1. PrPt3Cu2 (21-32) in P6/mmm: r²SCAN surface energy σ 1.6 J/m²
2. ZnBe15Se8S8 in Fmm2: r2SCANh total magnetic moment per atom 0.0 μB/atom
3. TiAsTe in Immm: r2SCAN+rVV10 rigidity modulus 73 GPa, Young's modulus E 173 GPa
4. Fe14CoGe in Cmmm: r²SCAN volumetric mass density 8.04 g/cm3, signed distance to the hull of all other phases (positive above) 14 meV atom⁻¹, cohesive energy per atom 4.67 eV atom⁻¹, density of states at the Fermi level 0.49 per eV per atom
5. BaMg6Ge2 in P4/mmm, compare: mixture: RPBE GGA-RPBE atomic volume 25.14 Å³/atom, RPBE formation energy -0.247 eV atom⁻¹
6. Ru4Si3 in Pnma: r²SCAN volumetric mass density 9.13 g/cm3, signed distance to the hull of all other phases (positive above) 12 meV atom⁻¹, cohesive energy per atom 6.14 eV atom⁻¹, density of states at the Fermi level 0.39 per eV per atom
7. NbWB in Cmcm, (111) surface: the study of adsorption in HSE06 (starting from r2SCAN's structures) HSE06 ΔE_ads(H) -1.184 eV
8. Mg24HgZn4Ni3O32 in I4/mmm: r2SCAN+U average volume per atom 10 Å³/atom
9. CoIn12V3O28 in Imm2: r²SCAN formation energy per atom -1.9 eV atom⁻¹
10. Gd2GeB2O8 in Pbcn: r²SCAN bulk modulus 146 GPa
11. Fe2B2O5 in P-1: r²SCAN bulk modulus 130 GPa
12. Mo2Si in I4/mcm: r²SCAN average energy of a set of vacancies 2.10 eV